CaMnSb2 (space group P4/nmm), (100) surface, 10.7 Å film by HISS (remark: not the ground state) -> total magnetic moment per atom 1.11 μB per atom
Mg2Sc3Ni2, film with its surfaces parallel to the (110) planes, about 11 Å thick (on the ordered crystal's own axes) by DFT (PBEsol) -> total magnetic moment per atom 0.06 μB per atom
Co2Ni (space group I4/mmm), (100) surface, 6.1 Å film by r2SCAN meta-GGA -> total magnetic moment per atom 1.51 μB per atom
Cs2LiFeCl6(110) surface (space group Fm-3m, no. 225), 14.1 Å film by DFT (PBEsol) (remark: not the ground state) -> total magnetic moment per atom 0.50 μB per atom
Co2Pt2Ni3 (space group C2/m, no. 12) by PBEsol+SOC -> total magnetic moment per atom 0.87 μB per atom
Pt6Ni5P(001) surface (space group Immm, no. 71), 5.7 Å film by HSE12s (remark: doubtful: the run may have ended in a false, metastable or unconverged electronic or spin state) -> total magnetic moment per atom 0.70 μB per atom
EuPdP (space group P63/mmc, no. 194) by HSE12 -> total magnetic moment per atom 2.32 μB per atom
Ba2UMnS4O2 (space group I4/mmm, no. 139) by r2SCAN meta-GGA -> total magnetic moment per atom 0.50 μB per atom